Calculated properties

Compound	Space group	System	Theory	Remark	Isotropic part of the ⁸⁹Y hyperfine tensor [MHz]	Axial component b of the ⁸⁹Y hyperfine tensor (where A∥ = a + 2b) [MHz]
cubic Y2O3	Ia-3	N on O's site next to a vacancy of Y, charge -1, spin 1/2, on the Y site with 6 O at a mean 2.28 Å, about C1 symmetry, nucleus: Y with 5 O at 2.14 to 2.29 Å, 3.48 Å from the atom with the most spin	HSE06	this charge is never the stable one; the isotropic part lacks core polarization	-0.27	-0.30